HSE12s gives a neutral missing magnesium atom (site 1 of 5) in Mg$_{12}$In$_{3}$Bi [P4/mmm] (cell size N$_{atoms}$ = 32) a density of states N(E) averaged over approximately E$_{F}$ ± 0.4 eV of 0.369 states/eV per atom.

HISS gives a bromine atom occupying an oxygen lattice site (site 1 of 3) in Sr$_{2}$Cu$_{3}$O$_{5}$ [Cmmm] (10% Br substitution) a density of states N(E) averaged over approximately E$_{F}$ ± 0.4 eV of 0.088 states/eV per atom.

DFT (r2SCAN) predicts that SrIr$_{2}$Si$_{2}$ [I4/mmm] has a density of states N(E) averaged over approximately E$_{F}$ ± 0.4 eV of 0.260 states/eV per atom.

DFT-LDA predicts that a neutral missing manganese atom in HMnCl$_{3}$ [P$\bar{1}$] (cell size N$_{atoms}$ = 30) (remark: not the ground state) has a net magnetic moment of the simulation cell (spin only) of 23 μ_B and a maximum local spin moment of 4.295 μ_B.

r2SCAN+rVV10 gives CoSb$_{2}$F$_{12}$ [P$\bar{1}$] a net spin moment of 0.2 μB per atom.

DFT (r2SCAN) predicts that ScZrIn (10$\bar{1}$0) [P6$_{3}$/mmc] (17.3-Å-thick slab) has a mean distance to the closest neighbouring atom of 2.889 Å, a film thickness (nucleus to nucleus) of 16.02 Å and a separation of the closest pair of atoms of 2.854 Å.

r2SCAN-L predicts that a bismuth atom occupying a cadmium lattice site in Cu$_{2}$CdGeS$_{3}$Se [Cm] (1 of 4 replaced) (remark: doubtful: it includes the strain energy of another functional's geometry) has a ΔE$_{sub}$ of 2.0 eV.

PET-OMat-S (machine-learned potential) predicts that a neutral missing chlorine atom in BaPbCl$_{4}$ [P4/mmm] (24-atom host supercell, chemical potentials taken from the elemental phases) has a ΔE$_{f}$ of 3.3 eV.

DFT (PBEsol) gives Cs2Cd2OSe2 [C2/m] (remark: without LO-TO splitting) a highest-frequency Γ mode without LO–TO splitting of 550 1/cm.

DFT (PBEsol) predicts that substitutional palladium in W [Im$\bar{3}$m] (1 of 32 replaced) has a density of states N(E) averaged over approximately E$_{F}$ ± 0.4 eV of 0.531 states/eV per atom.

hybrid DFT (HSE06) gives a neutral missing palladium atom in Mg$_{2}$Pd [I4$_{1}$/amd] (48-atom supercell, Mg-rich conditions) (remark: doubtful: it includes the strain energy of another functional's geometry) a ΔE$_{f}$ of 0.3 eV.

DFT (r2SCAN) gives a platinum atom occupying a palladium lattice site (12-fold site) in Pd$_{8}$AuSn$_{6}$ [R$\bar{3}$] (1 of 16 replaced) a ΔE$_{sub}$ of 0.2 eV.

DFT-LDA gives BaRh$_{2}$In (10$\bar{1}$0) [R$\bar{3}$m] (4.0-Å-thick slab) an E$_{vac}$ − E$_{F}$ of 2.9 eV.

DFT (r2SCAN) predicts that V$_{2}$Ir$_{3}$Al [P4/mmm] has a density of states N(E) averaged over approximately E$_{F}$ ± 0.4 eV of 0.732 states/eV per atom.

DFT (PBEsol) gives FeNi$_{2}$ (110) [I4/mmm] (8.7-Å-thick slab) a net spin moment of 1.3 μB per atom.

hybrid DFT (HSE06) predicts that Na$_{2}$LiCoH$_{6}$ [P$\bar{3}$m1] has a cell length a of 5.050 Å and a lattice parameter c of 4.747 Å.

DFT (r2SCAN) predicts that a hydrogen atom occupying an oxygen lattice site in pyrite IrO$_{2}$ (3.12% H substitution) has a density of states N(E) averaged over approximately E$_{F}$ ± 0.4 eV of 0.583 states/eV per atom.

DD-RSH-CAM predicts that a copper atom occupying a zinc lattice site in CdZn$_{2}$S$_{2}$Te [Imm2] (25% Cu substitution) (remark: doubtful) has a net magnetic moment of the simulation cell (spin only) of 0.000 μ_B and a maximum local spin moment of 0.000 μ_B.

DFT (PBEsol) gives a lead atom occupying a nickel lattice site in CaF2-type NiSi$_{2}$ (1 of 16 replaced) a ΔE$_{sub}$ of 6.2 eV.

DFT (r2SCAN) gives a neutral Ni vacancy (site 1 of 3) in Y2Ni4CuAs3 [P-4m2] (30-atom cell, from the pure elements) a ΔE$_{f}$ of 0.5 eV.

DFT (PBEsol) predicts that a gallium atom occupying a germanium lattice site in GeS$_{2}$ [I$\bar{4}$2d] (1 of 16 replaced) has a net magnetic moment of the simulation cell (spin only) of 0.915 μ_B and a maximum local spin moment of 0.056 μ_B.

DFT (r2SCAN) gives La$_{2}$VAsO$_{8}$ [I$\bar{4}$m2] an electron effective mass m* of 2.35 m_e.

DFT (r2SCAN) predicts that Y$_{2}$IrSi$_{2}$ (010) [C2/m] (6.3-Å-thick slab) has a density of states N(E) averaged over approximately E$_{F}$ ± 0.2 eV of 0.708 states/eV per atom.

DFT (r2SCAN) predicts that the (100) surface of Cs2CuAuCl6 [I4/mmm] (7.1 Å film) has an electron affinity of 5.1 eV.

DFT (r2SCAN) predicts that Ti$_{10}$Ga$_{6}$N [P$\bar{3}$1m] has a cell length a of 7.564 Å and a lattice parameter c of 5.259 Å.

DFT (PBEsol) predicts that KNaMoO$_{2}$F$_{4}$ [P4/nmm] has a theoretical smallest direct gap of 1.667 eV.

DFT (PBEsol) gives Fe$_{5}$Co$_{6}$Ga (001) [Immm] (6.0-Å-thick slab) a density of states N(E) averaged over approximately E$_{F}$ ± 0.2 eV of 0.880 states/eV per atom, a spin polarization near E$_{F}$ of -48.57 % and a maximum local spin moment of 2.881 μ_B.

DFT (PBEsol) gives the (110) surface of Ag2ClBr [Fmm2] (8.1 Å film) an ionization energy of 5.9 eV.

DFT (r2SCAN) gives the (10-10) surface of TiPd2In [P63/mmc] (3.8 Å film) a mean distance to the closest neighbouring atom of 2.672 Å, a film thickness (nucleus to nucleus) of 2.586 Å and a separation of the closest pair of atoms of 2.644 Å.

DFT (r2SCAN) predicts that Y6N5F [C2/m] has a separation of the closest pair of atoms of 2.319 Å.

hybrid DFT (HSE06) gives D1a MoNi$_{4}$ (101) (8.9-Å-thick slab) a density of states N(E) averaged over approximately E$_{F}$ ± 0.2 eV of 0.555 states/eV per atom.

DFT (PBEsol) gives InSnSb (11$\bar{2}$0) [P3m1] (10.7-Å-thick slab) an E$_{vac}$ − E$_{F}$ of 4.2 eV.